DFT results

Calculations on a Ga atom (bonded to 4 O; 2.83 Å from the defect) at interstitial H (charge -1; as a hydroxyl; nearest metals Ga at 2.4 Å, In at 2.6 Å, In at 2.8 Å, Ga at 2.8 Å and In at 2.8 Å) in a-InGaZnO4 at a low density of 5.53 g/cm³ with LAK on r2SCAN geometries (remark: such values missed their lab check; a learned potential made the glass; the structure isn't a minimum in HSE06; metals trap two of the electrons, and in HSE06 such forms are almost never as stable as charge +1; includes a lasting rearrangement of the glass) yield a nuclear quadrupole coupling constant C_Q of ⁷¹Ga of -10.7 MHz.